Compound, Case, Method, Remark, Result
a-SiO2 surface at a coverage of 4.1 OH/nm², "band of the O-C stretch of CH3 bonded to O (mixed with the Si-O stretch of O bonded to C and Si; the higher in wavenumber of 2 such; one mode per cell) at the reacting site after the step O-H* + SiPh(OMe)3 → O-SiPh(OMe)2* + MeOH, 1.5 nm² surface cell", r²SCAN+rVV10, "not checked against measurements; one small patch, and a learned potential made the glass; the product may have lower forms", infrared intensity per cell for polarization perpendicular to the surface 71 km/mol
AlH(CH3)2* → AlH(CH3)* + CH3* on the Al/Ir-terminated IrAl(110) surface with 3.9 preadsorbed Al atoms/nm², supercell area of 1.02 nm², harmonic transition-state theory on rev-vdW-DF2, this method missed its lab check on clean surfaces' barriers; an adsorbed state may be short-lived; the saddle is mainly another motion than the bond's breaking, "common logarithm of the rate constant of the back reaction in s⁻¹ per site, at 300 °C and unit coverages -3.8"
bare Ru(0001), "one impact of a neutral 35 eV Ar atom, incident along the normal, aimed at a point 0.1 Å from the highest Ru atom, on a line that passes 0.10 Å from Ru at the top and 1.48 Å from Ru 2.0 Å below the top, slab at 0 K, depths below the host's highest atom, negative above it", r²SCAN molecular dynamics, "one trajectory, not a mean", kinetic energy carried by the projectile 1 fs into the trajectory 35.03 eV; kinetic energy carried by the projectile 6 fs into the trajectory 34.99 eV; kinetic energy carried by the projectile 11 fs into the trajectory 34.88 eV; kinetic energy carried by the projectile 16 fs into the trajectory 33.83 eV; kinetic energy carried by the projectile 21.4 fs into the trajectory 20.36 eV; kinetic energy carried by the projectile 25.1 fs into the trajectory 1.35 eV
amorphous GaZnO_x (Ga/Zn = 1/2), "24 Ga atoms, defect-free, melt-quenched sample 7", DFT-r2SCAN, not checked against measurements; a learned potential made the glass, one-sigma scatter of initial-state 1s BE shifts among Ga atoms 0.30 eV; most negative initial-state Ga 1s XPS chemical shift from the mean binding energy -0.48 eV; maximum initial-state Ga 1s binding-energy shift relative to the mean over these atoms 0.58 eV
amorphous Zn2SiO4, "reaction Zn-O + HF → Zn-F + H-O of one molecule with one Zn-O bond, at one 2.05 Å bond picked as typical, with the attacked Zn bonded to 4 O, and the leaving O to 1 Si and 2 Zn at angles of 104° and 116° to the bond, in the product", r²SCAN+rVV10, a learned potential made the glass; other bonds change too, Bader atomic charge Q of the attacked zinc centre 1.35 e; Bader charge of the leaving oxygen -1.48 e; QTAIM charge of the molecule's F atom -0.78 e; transferred-H Bader charge 0.66 e
LaCl3(10-10), "reaction La(C2H5)* + Cl* + C2H6(g) → La(C2H5)2* + HCl(g) at a top La atom (originally bonded to 8 Cl), 1.96 nm² supercell", ωB97M-V//r²SCAN+rVV10, not checked against measurements, reaction energy of the ligand uptake step 2.96 eV
N vacancy with added F near the interface of Si3N4 on the polar faces of Al0.25Ga0.75N, "3.9 Å from interface 1 on the Al0.25Ga0.75N side, metal-face Al0.25Ga0.75N(0001) in contact with Si3N4", DFT-r2SCAN, one site in one model; not checked against measurements, "energy of reaction for passivation, with the atomic chemical potential fixed by F2 molecules and EF at the centre of the Al0.25Ga0.75N band gap (negative if energy is released) -4.20 eV; passivation energy ΔE_pass with HF as precursor and 1/2 H2 as by-product (negative = exothermic), EF at midgap of Al0.25Ga0.75N -1.38 eV"
I-doped 2H-MoSe2 (P63/mmc) with 2.08% of Se sites substituted (6.7×10²⁰ cm⁻³), "bulk layered compound, periodic impurities in the neutral charge state, lattice vectors from r2SCAN+rVV10 before doping, SOC off", HSE06 on r²SCAN+rVV10 geometries, not checked against measurements, calculated host Eg without dopants 1.388 eV